Calculated properties

the gas-phase reaction TiCp2Cl2 + NH3 → TiCpCl2(NH2) + CpH; ωB97M(2)//PBE0-D3(BJ) (remark: not checked against measurements); heat of reaction at 298 K (ΔH, negative if exothermic) 58.9 kJ mol⁻¹
tetragonal GeO2, arsenic interstitial migration, path: the lowest for long-range travel along one line, charge +3; r2SCAN meta-GGA (remark: a rival form or path lies close; it may have changed its form; not checked against measurements); hopping barrier for (001) biaxial strain of -2% 2.247 eV
hydroxylated m-HfO2(-111) (2.3 terminal OH/nm², 2.3 bridging OH/nm²), HfCl4 adsorbed, 1.31 nm² cell; transition-state theory on optB88-vdW//r²SCAN+rVV10 (remark: not checked against measurements); Ea(molecular desorption, 250 °C) in the Arrhenius rate law 2.56 eV; lg(k_des/s⁻¹), molecular desorption, T = 150 °C -12.8; lg(k_des/s⁻¹), molecular desorption, T = 250 °C -7.0; lg(k_des/s⁻¹), molecular desorption, T = 350 °C -3.0; lg(k_des/s⁻¹), molecular desorption, T = 450 °C -0.2
a-InGaZnO4 (cooling rate 270 K/ps), 13 non-hydroxyl O atoms (those within 4 Å of the defect) at interstitial H (charge -1; as a hydroxyl; nearest metals Zn at 2.4 Å, Ga at 2.4 Å, Ga at 2.8 Å, Ga at 3.4 Å and Ga at 3.6 Å); r2SCAN meta-GGA (remark: not checked against measurements; a learned potential made the glass; metals trap two of the electrons, and in HSE06 such forms are almost never as stable as charge +1; includes a lasting rearrangement of the glass; without the cell's charged background, about 0.2 eV higher per unit of positive charge); average initial-state O 1s BE shift vs. the same atoms in the defect-free cell -0.12 eV
single Re atom on freestanding monolayer 1H-MoSe2 with a V_Mo defect, where it lands; r²SCAN+rVV10 (remark: this method missed its lab check); distance from the sheet's mid-plane 0.00 Å
a free-standing (111) film of 2 cation layers cut from polar orthorhombic (Pca21) Hf0.5Zr0.5O2, polar axis c, Hf and Zr in alternate planes, bare; r²SCAN+rVV10 (remark: not checked against measurements); mean d(M–O_2c) at the P⁺ surface 2.02 Å; average net atomic charge (Bader) of oxygen with 2 cation neighbors at the polarization's positive face -1.28 e; mean d(M–O_3c) at the P⁺ surface 2.16 Å; average net atomic charge (Bader) of oxygen with 3 cation neighbors at the polarization's positive face -1.34 e; mean d(M–O_4c) at the P⁺ surface 2.19 Å; average net atomic charge (Bader) of oxygen with 4 cation neighbors at the polarization's positive face -1.34 e
AlTi2C (P63/mmc), aluminum-site molybdenum (Mo_Al); r2SCAN meta-GGA; QTAIM atomic charge q(Mo) -1.41 e; local magnetic moment on Mo 0.03 Bohr magnetons; relaxation volume ΔV_rel -3.3 Å3; shortest Mo-Ti interatomic distance 2.76 Å; shortest Mo-Al interatomic distance 2.82 Å
the aqueous conversion of [Au(C2H8NO)(OH)(H2O)2]³⁺ (square planar, singlet, ligand bound by 1 amine N, protonated at alcohol O ×2) to [Au(C2H7NO)(H2O)3]³⁺ (square planar, singlet, ligand bound by 1 amine N, protonated at alcohol O), balanced by liquid water; ligand, in any protonation state: ethanolamine; PBE0-D3(BJ)/SMD//B3LYP-D4 with no outer waters (remark: not checked against measurements; a structure keeps a stray imaginary mode); standard Gibbs energy change (ΔG°, 25 °C) 4.7 kJ mol⁻¹
the gas-phase reaction ReF6 → ReF5 + F; ωB97M(2)//PBE0-D3(BJ) (remark: spin-orbit coupling is treated only roughly); BDE_298 384.2 kJ mol⁻¹
AsH3 adsorbed on Ge(100)-(2×1), with one H on each dimer atom, coverage 0.78 per nm², intact; r²SCAN+rVV10; Bader net charge on the adsorbed molecule or its fragments -0.01 e; vacuum-level change caused by the adsorbate 0.00 eV
wurtzite Al0.83Sc0.17N doped with 4.17% Y on the cation sites, stress-free, one quasi-random Al38Sc8Y2N48 cell; r²SCAN+rVV10; mean Born effective charge of nitrogen at right angles to the c axis -2.68 e; mean c-axis Born effective charge of N -2.82 e
Hf0.5Zr0.5O2 with the monoclinic P21/c structure and 6.25% cationic substitution by Ge, clamped to the polar phase's (001) plane at +1% biaxial strain, in its own lowest orientation, one quasi-random Hf15Zr15Ge2O64 cell; r²SCAN+rVV10; mass density 7.895 g cm⁻³; effective frequency of the polar phonons 347 cm^-1